RbNiF3 (space group No. 194) was studied in GGA-PBE, where its largest local magnetic moment (spin contribution) equals 1.648 μ_B.